[r²SCAN] Ni4Rh3Zn (I4/mmm, tetragonal): mean Bader atomic volume of nickel = 10.9 Å³, mean Bader atomic volume of rhodium = 14.7 Å³, mean Bader atomic volume of zinc = 10.8 Å³
[r²SCAN] Ti3Mo2 (R-3m, rhombohedral): bulk modulus = 159 GPa
[r2SCAN + SOC] C14H15N3O (P21): valence-band spin-splitting energy = 0.00 meV, spin splitting ΔCB = 0.00 meV
[r²SCAN] Pb2MgTeO6 (R-3): hull distance = 2 meV atom⁻¹, cohesive energy Ec = 4.28 eV atom⁻¹, mass density = 8.61 g/cm3, formation energy with SOC = -1.542 eV atom⁻¹
[r²SCAN] Ba8Au2In3 (Cmmm, orthorhombic): unscreened Drude plasma frequency ħω_p = 2.08 eV, minimum unscreened ħω_p over polarizations = 1.90 eV, lowest plasmon energy = 7.84 eV, plasmonic quality factor −ε1/ε2 at 633 nm = 0.28, total solar absorptance of an opaque surface = 46 %, visible light transmittance of a 10 nm film = 39 %
[r²SCAN] Rh2HfAl (I4/mmm, tetragonal): density of states at the Fermi level = 0.27 per eV per atom
[r²SCAN] Cs2Hg3F8 (C2/m, monoclinic): mean Bader charge on cesium atoms = 0.94 e, mean Bader charge on mercury atoms = 1.30 e, mean Bader charge on fluorine atoms = -0.72 e
[r2SCAN+rVV10] Ba2PdUS5 (Cmc21, orthorhombic): unsigned on-site spin magnetic moment (U, w/ SOC) = 1.33 μ_B, total spin mag. moment incl. SO coupling = 1.09 μB per formula unit